{"compound": "In₈SSe₃Te₄", "space_group": "P3m1, No. 156", "system": "neutral Se antisite on the Te site (Se_Te) (site 4 of 4), 48-atom cell, from the pure elements", "method": "PBEsol+D3(BJ)", "remark": "doubtful: it includes the strain energy of another functional's geometry", "formation energy [eV]": -0.3}